First-principles data

| compound | symmetry | case | functional | remark | result |
|---|---|---|---|---|---|
| cubic BN (F-43m) containing 5.3×10²¹ cm⁻³ substitutional Si on B sites (6.25% site fraction) | - | without spin-orbit coupling, periodic arrangement of neutral dopant atoms, undoped bulk r2SCAN cell dimensions | LAK on r2SCAN geometries | not checked against measurements | Fermi level above the conduction band edge (undoped host with as many electrons in jellium) 1.112 eV |
| aqueous-phase reaction of H₂O₂ with the gallium silicate model cluster Ga(OH)₂(H₂O)–OSi(OH)₃ that breaks the Ga–O bond but preserves the O–O bond | - | 3 additional explicit H₂O, etchant at 1 mol L⁻¹, path starting with binding of the new group at the metal center | ωB97M-V/C-PCM//B3LYP-D4 | this method missed its lab check; includes the metal's uptake of water; the metal may hold too few waters; forms with a further bridge, which can be much lower, were left out | Gibbs energy of the reactant complex relative to the separated reactants (25 °C) -7.8 kJ/mol; Gibbs energy of the first transition state relative to the separated reactants (Ga-O forms, 25 °C) 2.6 kJ/mol; Gibbs energy of the first intermediate relative to the separated reactants (with the bond whole and a new group other than water on the metal, 25 °C) -4.3 kJ/mol; Gibbs energy of the second transition state relative to the separated reactants (2 H transfers, 25 °C) 13.9 kJ/mol; Gibbs energy of the second intermediate relative to the separated reactants (with the bond whole and a new group other than water on the metal, 25 °C) -4.5 kJ/mol; Gibbs energy of the third transition state relative to the separated reactants (2 H transfers, 25 °C) 26.4 kJ/mol |
| W in place of one Si atom 2.6 Å below the Si/Ti-terminated Ti5Si3(0001) surface | - | - | RPBE on rescaled rev-vdW-DF2 geometries | the same calculation in rev-vdW-DF2 missed its lab check on pure metals | substitution energy (W taken from solid W, Si returned to solid Si) 2.79 eV |
| O vacancy with added NH near the interface of amorphous SiO₂ on amorphous InGaZnO₄ | - | distance from interface 1 into the amorphous InGaZnO₄: 6.4 Å | r2SCAN meta-GGA | one site in one model; a metastable level in HSE06; the glass itself may hold the carrier; the passivant doesn't stay bonded at the defect; a nearby site is lower; a lower state of another sort isn't counted; includes a wider rearrangement of the stack; an unsure charge correction; the same calculation in HSE06 missed its lab check | transition level above valence band of amorphous InGaZnO4 (+6/+5) 0.86 eV |
| tetragonal Ru₂Al₃ | I4/mmm | Nb(Ru) defect | RPBE on r2SCAN geometries | not checked against measurements | solution energy (against bulk Nb and bulk Ru) 1.66 eV |
| reaction 7/2 [AlCl3]2(g) + ZrF4(g) + 21/2 H2(g) → ZrAl3(s) + 4 AlF(g) + 21 HCl(g) | - | - | r2SCAN+rVV10//rev-vdW-DF2 | this method missed its lab check, putting depositions too far uphill | electronic reaction energy 33.17 eV; reaction free energy with each gas at 1 bar (200 °C) 25.72 eV; reaction free energy with each gas at 1 bar (300 °C) 24.22 eV; reaction free energy with each gas at 1 bar (400 °C) 22.74 eV |
| SiH₃Cl* dissociation into SiH₃* and Cl* on Si-terminated TaSi₂(101̄2) with 6.5 preadsorbed I atoms per nm² | - | slab cell with a surface area of 1.53 nm² | RPBE//rev-vdW-DF2 | not checked against measurements; the surface itself rearranges; an adsorbed state may be short-lived; the layer rearranges into a higher form than its reference, and a lower one may exist; the search may have missed a lower arrangement of the layer | reaction energy (each species adsorbed separately) 2.07 eV |
| Tb-doped antipolar orthorhombic Pbca Hf₀.₅Zr₀.₅O₂ with 18.8% Tb on the cation sites and 4.69% charge-compensating O vacancies on the O sites | - | zero stress, one Hf₁₃Zr₁₃Tb₆O₆₁ special quasirandom structure (SQS) | HSE06 on r2SCAN+rVV10 geometries | not checked against measurements; the antipolar phase is strongly distorted; a more distorted form of the stress-free antipolar phase is lower; 4f levels left out | computed band gap (counting any defect levels) 5.39 eV |
| o-Hf₀.₅Zr₀.₅O₂(100)/a-SiO₂ heterostructure | - | Hf atom (bonded to 7 O at 2.07 to 2.25 Å; 5.8 Å from the defect's centre; 3.7 Å into the orthorhombic Hf0.5Zr0.5O2 from the interface) at interstitial H (charge +1; 3.9 Å into the orthorhombic Hf0.5Zr0.5O2 from the interface) in a stack | HSE06 hybrid DFT | one small model of the interface; the alloy is an ordered stand-in | intrinsic-atomic-orbital (IAO) charge of Hf (ground state) 1.55 e |
| amorphous In-Ga-Zn oxide (In:Ga:Zn = 2:1:3) | - | Zn atom (neighbours O at 1.88, 1.99, 2.00 and 2.03 Å; nearest metal Zn at 2.76 Å), defect-free, quenched sample 5 | r2SCAN meta-GGA | not checked against measurements; a learned potential made the glass | initial-state Zn 1s binding-energy shift (relative to its element's mean in the defect-free film) -0.10 eV |
| hexagonal Ti₂AlN | P6₃/mmc | Zn(Ti) defect | r2SCAN meta-GGA | - | Bader charge of Zn -0.12 e; magnetic moment of Zn 0 μB; relaxation volume 1.0 Å³; shortest Zn-N distance 2.35 Å; shortest Zn-Al distance 2.61 Å; shortest Zn-Ti distance 2.97 Å |
| MgO | Fm-3m | interstitial H, net spin 0 μB at charge +1 and 1 μB at charge 0 | HISS | one charge is never the lowest (negative U); from an extrapolated curve; such values missed their lab check | relaxation energy (charge 0, from the geometry of charge +1) 3.28 eV |
| aqueous conversion of [Hf(C2H3O2)(OH)2(H2O)4]⁺ (distorted dodecahedral, singlet, ligand bound by 2 carboxyl O) to [Hf(C2H3O2)(OH)2(H2O)3]⁺ (octahedral, singlet, ligand bound by 1 carboxyl O) | - | balanced by liquid water; ligand, in any protonation state: acetate | ωB97M-V/SMD//B3LYP-D4 with no outer waters | not checked against measurements | standard Gibbs energy change at 25 °C -3.9 kJ/mol |
| wurtzite AlN | P63mc | Hf on Al's site next to Sc on Al's site, charge 0, spin 1/2, about C1 symmetry, nucleus: Al with 4 N at 1.86 to 1.92 Å, 3.05 Å from the atom with the most spin | DD-PBE0 on HSE06 geometries | - | quadrupole coupling eQVzz/h of ²⁷Al 3.31 MHz; net spin on the atom (in its Voronoi cell) 0.087 electrons |
| Ge | Fd3̄m | ordered alloy with Zn substituting for 1 of 16 Ge atoms, Ge₁₅Zn (F4̄3m), uncharged cell, stretched in the [111] direction with all other strains free to relax | r2SCAN meta-GGA | - | transverse strain (perpendicular to the load and to [1-10], at 15% tensile strain) -2.2 %; transverse strain (perpendicular to the load and to [1-10], at 17.5% tensile strain) -2.4 %; transverse strain (perpendicular to the load and to [1-10], at 20% tensile strain) -2.7 %; transverse strain (perpendicular to the load and to [1-10], at 22.5% tensile strain) -3.0 % |
| Ga-Zn-O in the amorphous phase (Ga:Zn at. ratio 2:1) | - | O atom (bonded to 3 Ga; 3.40 Å from the defect) at interstitial H (charge -1; as H on metal; nearest metals Ga at 1.5 Å, Zn at 2.2 Å, Ga at 2.7 Å, Ga at 3.2 Å and Zn at 3.7 Å) | r2SCAN meta-GGA | not checked against measurements; a learned potential made the glass; usually not the lowest form at this charge; without the cell's charged background, about 0.2 eV higher per unit of positive charge; with the core hole its sign may differ | initial-state O 1s binding-energy shift (relative to its element's mean in the defect-free film) 0.02 eV; initial-state O 1s binding-energy shift (relative to the same atom without the defect) -0.05 eV |
| adsorbed SiBrN(CH₃)₂ on the silicon-terminated (210) surface of HfSi (indexed with b < c < a) | - | - | r2SCAN+rVV10//rev-vdW-DF2 | the same calculation in rev-vdW-DF2 missed its lab check | formation energy (against CH4(g), NH3(g), SiH4(g), HBr(g) and H2(g)) -0.70 eV |
| product complex of the gas-phase protolysis Ir(EtCp)(CO)2 + CH3OH → Ir(CH3O)(CO)2 + EtCpH | - | singlet; EtCpH: 1-ethylcyclopentadiene | ωB97X-D3(BJ) | - | Ir-C distance (bond that the reaction breaks) 2.28 Å; Ir-C Mayer bond order (bond that the reaction breaks) 0.83; H-O distance (bond that the reaction breaks) 4.58 Å; H-O Mayer bond order (bond that the reaction breaks) 0.00; Ir-O distance (bond that the reaction forms) 1.97 Å; Ir-O Mayer bond order (bond that the reaction forms) 0.66 |
| monoclinic Ga₂O₃ | C2/m | (111)-oriented surface, β-gallia-type structure, axes b < c < a, β = 104°, 17.9 Å slab, relaxed in the 1×1 cell, cut between atomic planes 1.16 Å apart, with O outermost on both sides, on one of the slab's two faces, for the O atom 0.13 Å below the outermost atom | r2SCAN meta-GGA | a lower structure may be missing | outward displacement from the bulk site -0.02 Å; lateral displacement from the bulk site 0.13 Å; Bader charge -1.27 e; shortest O-Ga distance 1.814 Å |
| half-monolayer (2×1) phase of O in triply coordinated sites on Mo(110) | - | surface Mo atom (bonded to 2 O and 10 Mo, and to Cl of the adsorbate; 1.1 Å below the adsorbate-free surface's top heavy atom; one of 2 alike) beside reacted WCl5 (split into Cl4W (on Mo and O) and Cl (on Mo)), adsorbed at a surface density of 0.89 × 10¹⁴ per cm² | PBEsol ΔSCF on r2SCAN+rVV10 geometries | its lab check passed, but had no case like this; other products may be lower | core-level Mo 3d5/2 binding energy (from the Fermi level, calibrated to one measured line) 228.24 eV; core-level Mo 3d5/2 binding-energy shift (relative to the substrate's own line) 0.34 eV |
| AlN, layered hexagonal, buckling suppressed by constraint, cation-site dopants Zn (8.33%) and Zr (8.33%) | - | Al₄₀Zn₄Zr₄N₄₈ SQS supercell, one configuration, coherent with wurtzite (0001) at +1% biaxial strain | r2SCAN+rVV10 | - | mean Bader charge of Al 2.52 e; mean Bader charge of Zn 1.12 e; mean Bader charge of Zr 2.30 e; mean Bader charge of N -2.39 e |
| a-In–Ga–Zn–O with cation ratio In:Ga:Zn = 1:4:1 | - | Ga atom (bonded to 4 O; 2.33 Å from the defect) at an O vacancy holding two H (charge +2; as one H on metal and a hydroxyl; the missing O was bonded to 2 Ga and 1 Zn; nearest metals Ga at 1.9 Å, Ga at 2.2 Å, Zn at 2.6 Å, Ga at 3.0 Å and Ga at 3.6 Å) | r2SCAN meta-GGA | not checked against measurements; a learned potential made the glass; without the cell's charged background, about 0.2 eV higher per unit of positive charge; with the core hole its sign may differ | initial-state Ga 1s binding-energy shift (relative to its element's mean in the defect-free film) 0.48 eV; initial-state Ga 1s binding-energy shift (relative to the same atom without the defect) 0.41 eV |
| reactant complex of the gas-phase abstraction Co(Me-amd)2 + OH → Co(CH3NC(CH3)NCH2)(Me-amd) + H2O | - | triplet; Me-amd: N,N'-dimethylacetamidinate | ωB97X-V | - | Co-O distance (additional bond between the two reactants) 1.78 Å; Co-O Mayer bond order (additional bond between the two reactants) 1.12; total Hirshfeld charge on the first reactant's atoms 0.25 e; net spin population on the first reactant's atoms 1.89 |
| CO2 adsorbed on Ru/Si-terminated CsCl-type RuSi(110) precovered with 6.2 CO per nm² | - | slab cell with a surface area of 0.97 nm² | rev-vdW-DF2 | this method missed its lab check on clean surfaces | adsorption energy (negative if bound) -0.21 eV; change in adsorption energy from the clean surface (positive if weaker) -0.04 eV |
| Si dangling bond with one O and two C back-bonds close to the interface between a SiO₂ overlayer and 3C-SiC(001) | - | 0.8 Å into the 3C-SiC from interface 2, total charge 0, reaction: Si• + H2 → Si-H + H | r2SCAN + harmonic transition-state theory | one path at one site in one model; only H's modes are counted; no tunnelling; the same calculation in HSE06 missed its lab check | kinetic isotope effect on the forward rate, hydrogen over deuterium (at 125 °C) 3.5; kinetic isotope effect on the forward rate, hydrogen over deuterium (at 400 °C) 2.5; kinetic isotope effect on the reverse rate, hydrogen over deuterium (at 125 °C) 1.7; kinetic isotope effect on the reverse rate, hydrogen over deuterium (at 400 °C) 1.5 |
| In-Ga-O in the amorphous phase (In:Ga at. ratio 1:5) | - | In atom (neighbours O at 2.06, 2.08, 2.18, 2.18 and 2.23 Å; nearest metal Ga at 3.12 Å; 1.93 Å from the defect) at an O vacancy (charge +2; the missing O was bonded to 1 In and 2 Ga; nearest metals In at 1.9 Å, Ga at 2.0 Å, Ga at 2.6 Å, Ga at 2.7 Å and In at 3.3 Å) | LAK on r2SCAN geometries | such values missed their lab check, which had only other elements; a learned potential made the glass; includes a lasting rearrangement of the glass; the sign means little, as η is near 1 | quadrupole coupling C_Q of ¹¹⁵In 211 MHz; field-gradient asymmetry η 0.95 |
| NiCl2(10-14) | - | reaction Ni* + 2 Cl* + 2 CH3COOH(g) → Ni vacancy + Ni(CH3COO)2(g) + 2 HCl(g) at a top Ni atom (originally bonded to 5 Cl), 1.44 nm² cell | r2SCAN+rVV10 | this method missed its lab check on which materials etch; a structure isn't fully relaxed; another spin state is close in energy | overall reaction energy per atom removed 3.59 eV |
| a-C:H with 36 at.% H (modeled as C₉₆H₅₄) | - | reaction C-C + HBr → C-Br + H-C of one molecule with one C-C bond, at one 1.58 Å bond picked for a low transition state, with the attacked C bonded to 4 C, and the leaving C to 1 H and 2 C at angles of 110° and 125° to the bond | rev-vdW-DF2 on r2SCAN+rVV10 geometries | not checked against measurements; the glass is a bond-switching model; the molecule is no longer intact at the start | energy of the molecule beside the bond before it reacts (relative to the free gas and the empty glass) -1.47 eV |
| hydroxylated α-Al2O3(0001), with 5.1 terminal OH and 5.1 bridging OH per nm² | - | Cl atom (no bond to the surface; accepting 3 H bonds from O) of reacted HCl (split into Cl (with no bond to the surface) and H (on O)), coverage 0.73 per nm² | PBEsol ΔSCF on r2SCAN+rVV10 geometries | its lab check passed, but had no case like this; other products may be lower | core-level Cl 2p3/2 binding energy (from the vacuum level of the adsorbate-free surface, calibrated to one measured line) 204.37 eV |
| La-doped polar orthorhombic HfO₂ (Pca2₁) with La on 6.25% of cation sites, compensating vacancies on 1.56% of O sites, and the dopants filling adjacent cation planes normal to b in turn | - | unstrained Hf₃₀La₂O₆₃ supercell | GGA-PBEsol | not checked against measurements | lattice constant a 5.259 Å; lattice constant b 5.047 Å; lattice constant c 5.083 Å |
| cubic GaP | F4̄3m | Ga-site Ni at a perfect (undissociated) screw dislocation, Burgers vector 1/2⟨110⟩, line along ⟨110⟩, core structure: glide set, reconstructed with a double period, one defect per 15.4 Å of line | r2SCAN meta-GGA | this method missed its lab check in Si | binding energy to the dislocation (positive if they attract, Fermi level 0.16 eV above the valence band) 0.86 eV; binding energy to the dislocation (positive if they attract, Fermi level 1.38 eV above the valence band) 0.78 eV |
| a-In–Ga–Zn–O with cation ratio In:Ga:Zn = 1:3:6 | - | Zn atom (bonded to 4 O; 2.29 Å from the defect) at an O vacancy with one H 4.2 Å away (charge -1; as H on metal; the missing O was bonded to 1 Ga and 3 Zn; the metals nearest to the vacant site are Zn at 1.4 Å, Zn at 1.4 Å, Zn at 1.6 Å, Zn at 3.4 Å and Zn at 3.4 Å) | r2SCAN meta-GGA | such values missed their lab check; a learned potential made the glass; metals trap two of the electrons, and in HSE06 such forms are almost never as stable as charge +1 | quadrupole coupling C_Q of ⁶⁷Zn 18.5 MHz; field-gradient asymmetry η 0.53 |